Q: What does r2SCAN+rVV10 shifted to the HSE06 gap give for Ba₂GaSbS₅ [Cmc2₁]?
A: The static refractive index n(0) is 2.54, the high-frequency relative permittivity is 6.46, the index of refraction at 589 nm is 2.76, the Δn (long-wavelength limit) is 0.174, the birefringence Δn at 589 nm is 0.224 and the optical absorption edge at 1 μm⁻¹ (direct transitions only) is 2.45 eV.

Q: What does r2SCAN shifted to the HSE06 gap give for Na₂Zn₂O₃ [P2₁/c]?
A: The static refractive index n(0) is 1.80, the high-frequency relative permittivity is 3.26, the index of refraction at 589 nm is 1.88, the Δn (long-wavelength limit) is 0.040, the birefringence Δn at 589 nm is 0.046 and the optical absorption edge at 1 μm⁻¹ (direct transitions only) is 2.77 eV.

Q: What does r2SCAN+rVV10 shifted to the HSE06 gap give for K₂PaUS₆ [P4/mmm]?
A: The static refractive index n(0) is 2.69, the high-frequency relative permittivity is 7.24, the index of refraction at 589 nm is 3.22, the Δn (long-wavelength limit) is 0.001, the birefringence Δn at 589 nm is 0.080 and the optical absorption edge at 1 μm⁻¹ (direct transitions only) is 1.71 eV.

Task: estimate the r2SCAN shifted to the HSE06 gap result for Rb₃Ca₂H₄F₃ [Immm].
Answer: static refractive index n(0) 1.57, high-frequency relative permittivity 2.45, index of refraction at 589 nm 1.59, Δn (long-wavelength limit) 0.012, birefringence Δn at 589 nm 0.015 and constringence 30